{"formula": "melt-quenched amorphous InGaZnO4 (quench rate 3 K/ps)", "case": "Ga atom (bonded to 5 O at 1.85 to 2.12 Å), defect-free, quenched sample 5", "xc": "r²SCAN with semicore states", "remark": "such values missed their lab check; a learned potential made the glass", "⁷¹Ga quadrupole coupling C_Q (eQV_zz/h) [MHz]": -9.2}